Relaxed structures from a DFT study of Cl substituting for W at the coincidence interface of tetragonal WSi2(110) with Ta-terminated WC-type TaN(0001)

They can include metastable forms and reference structures, such as a clean host or a free molecule. Learned potentials proposed many of the starting structures, and made any amorphous part.

A slab (ClN27Si48Ta36W23), relaxed in r2SCAN with the first 30 atoms held:
135
Lattice="9.0291 0 0 4.4596 7.8509 0 0 0 35.37" pbc="T T F"
N 3.087 0.066 13.647
N 4.555 2.67 13.633
N 7.56 2.696 13.634
N 5.983 5.327 13.565
N 9.033 5.284 13.633
N 0.057 0.073 13.676
N 6.062 0.069 13.683
N 1.55 2.692 13.656
N 3.017 5.288 13.671
Ta 4.52 4.399 15.024
Ta 7.423 4.5 14.988
Ta 6.052 7.072 15.049
Ta 6.108 1.781 15.085
Ta 9.1 1.89 15.107
Ta 10.508 4.349 15.133
Ta 9.045 6.99 15.101
Ta 3.102 1.817 15.178
Ta 12.052 7.009 15.187
Si 5.632 5.585 17.247
Si 7.836 1.638 17.416
Si 10.167 2.918 17.395
Si 5.564 3.06 17.352
Si 10.132 5.704 17.4
Si 7.736 6.951 17.38
W 1.064 0.369 17.514
W 5.571 0.404 17.495
W 7.966 4.25 17.503
W 3.317 4.338 17.486
Si 3.318 1.665 17.698
Si 12.384 6.914 17.69
Cl 6.04 5.31 4.727
Ta 3.047 1.816 6.518
Ta 6.057 1.778 6.515
Ta 9.069 1.815 6.518
Ta 4.466 4.392 6.491
Ta 7.614 4.391 6.489
Ta 10.555 4.43 6.518
Ta 6.019 7.128 6.492
Ta 9.061 7.066 6.516
Ta 12.01 7.065 6.518
N 6.031 5.304 7.912
N 0.047 0.077 7.972
N 3.059 0.078 7.97
N 6.07 0.068 7.979
N 1.536 2.686 7.983
N 4.539 2.681 7.969
N 7.563 2.68 7.968
N 3.014 5.301 7.971
N 9.05 5.299 7.969
Ta 4.533 4.431 9.343
Ta 7.541 4.431 9.34
Ta 6.019 7.046 9.345
Ta 3.044 1.814 9.371
Ta 6.055 1.816 9.362
Ta 9.068 1.814 9.372
Ta 10.552 4.427 9.372
Ta 9.025 7.045 9.364
Ta 12.041 7.045 9.371
N 0.043 0.067 10.807
N 3.06 0.072 10.801
N 6.072 0.065 10.807
N 1.539 2.682 10.817
N 4.543 2.681 10.798
N 7.555 2.683 10.795
N 3.018 5.309 10.805
N 6.028 5.305 10.77
N 9.042 5.303 10.796
Ta 3.053 1.81 12.247
Ta 6.063 1.812 12.228
Ta 9.066 1.81 12.243
Ta 4.525 4.433 12.202
Ta 7.534 4.431 12.196
Ta 10.551 4.431 12.243
Ta 9.032 7.041 12.233
Ta 6.014 7.054 12.21
Ta 12.039 7.048 12.256
Si 6.732 1.041 19.736
W 4.485 2.36 19.749
Si 2.208 3.66 19.735
Si 6.738 3.658 19.701
Si 4.466 4.963 19.726
Si 8.975 4.957 19.727
W 6.712 6.263 19.731
Si 8.948 7.578 19.741
Si 2.203 1.022 19.799
W 8.994 2.334 19.754
W 11.207 6.27 19.761
Si 4.457 7.582 19.799
W 1.109 0.37 22.024
W 5.616 0.384 22.016
Si 3.364 1.7 22.023
Si 7.874 1.7 22.017
Si 5.6 2.998 22.025
Si 10.101 2.995 22.019
W 3.335 4.309 22.013
W 7.844 4.314 22.005
Si 5.594 5.615 22.017
Si 10.098 5.616 22.032
Si 7.821 6.913 22.012
Si 12.331 6.918 22.028
Si 2.221 1.039 24.291
Si 6.747 1.038 24.314
W 4.476 2.345 24.279
W 8.991 2.343 24.258
Si 2.205 3.65 24.314
Si 6.735 3.649 24.285
Si 8.969 4.95 24.286
Si 4.447 4.954 24.287
W 6.706 6.269 24.299
W 11.219 6.268 24.281
Si 4.439 7.586 24.293
Si 8.964 7.584 24.288
W 1.098 0.391 26.533
W 5.639 0.393 26.548
W 3.313 4.294 26.548
W 7.854 4.296 26.532
Si 3.362 1.693 26.563
Si 7.912 1.716 26.646
Si 5.591 2.994 26.561
Si 10.069 2.971 26.646
Si 5.585 5.617 26.582
Si 10.103 5.62 26.562
Si 7.826 6.921 26.582
Si 12.336 6.916 26.564
W 4.478 2.344 28.702
W 6.705 6.27 28.704
W 11.219 6.267 28.702
Si 2.228 0.989 28.794
Si 6.71 1.014 28.848
Si 2.244 3.67 28.848
Si 6.724 3.701 28.794
Si 8.929 4.984 28.794
Si 4.48 7.554 28.794
Si 4.411 4.933 28.887
Si 9 7.604 28.886
